[VF(H2O)5]²⁺ dissolved in water, octahedral, triplet | B3LYP-D4/C-PCM with no outer waters | internuclear distance between the most positively charged H and the O bonded to it: 0.973 Å | vibrational zero-point energy: 329.8 kJ/mol | coordination number of V: 6
[VCl2(H2O)4] dissolved in water, octahedral, quartet | B3LYP-D4/C-PCM with no outer waters | internuclear distance between the most positively charged H and the O bonded to it: 0.971 Å | vibrational zero-point energy: 261.3 kJ/mol | coordination number of V: 6
[Ni(C2H3O2)(H2O)5]⁺ in aqueous solution, octahedral, triplet, ligand bound by 1 carboxyl O; ligand, in any protonation state: acetate | B3LYP-D4/C-PCM with no outer waters | internuclear distance between the most positively charged H and the O bonded to it: 0.971 Å | vibrational zero-point energy: 459.9 kJ/mol | coordination number of Ni: 6
[NiCl3(H2O)3]⁻(aq), octahedral, triplet | B3LYP-D4/C-PCM with no outer waters | internuclear distance between the most positively charged H and the O bonded to it: 0.973 Å | vibrational zero-point energy: 199.4 kJ/mol | coordination number of Ni: 6